DFT results

reactant complex of the gas-phase reaction MoO2(acac)2 + cyclo[NHSiH2NHSiH2] → MoO2(cyclo[NSiH2NHSiH2])(acac) + Hacac, singlet; second reactant: a molecular model of a silazane ring of two Si; surface modeled: silicon nitride; Hacac: acetylacetone (enol), acac: acetylacetonate / ωB97X-D3(BJ) / sum of Hirshfeld charges on the atoms of the first reactant: 0.09 e
product complex of the gas-phase reaction MoO2(acac)2 + Si(NH2)3 → MoO(acac)2 + Si(O)(NH2)3, doublet; second reactant: a molecular model of a K centre, which is a threefold Si with an unpaired electron; surface modeled: silicon nitride; acac: acetylacetonate / ωB97X-V / sum of Hirshfeld charges on the atoms of the first reactant: -0.11 e / fragment spin population of reactant 1: 0.98